DFT-PBEsol predicts that gold rhodium oxide (AuRhO2) [P63/mmc] has a volume of 12.4 Å³ per atom.